Simulation summary

HgZn3Te4 (R3m) by PBEsol -> calculated width of the largest electronic gap close to E_F 0.357 eV, calculated gap between the highest occupied and lowest unoccupied levels 0.357 eV
monoclinic Ga₄Al₄NP₇ (Cm), neutral O interstitial (Oᵢ), 32-atom supercell by HISS (remark: doubtful: the cells may differ in a second way, such as a distortion that only some of them made, so their differences needn't come from the stated change) -> calculated width of the largest electronic gap close to E_F 2.119 eV, calculated gap between the highest occupied and lowest unoccupied levels 2.119 eV